PBEsol run on Fe₂PtNi (space group I4/mmm) finished: polycrystalline longitudinal sound velocity = 5.348 km/s, isotropic aggregate VS = 2.837 km/s, θD from the mean sound velocity = 410.8 K
PET-MAD-S 1.6 (machine-learned potential) run on TiV2Mo (space group Fm-3m) finished: polycrystalline longitudinal sound velocity = 5.147 km/s, isotropic aggregate VS = 1.791 km/s, θD from the mean sound velocity = 247.3 K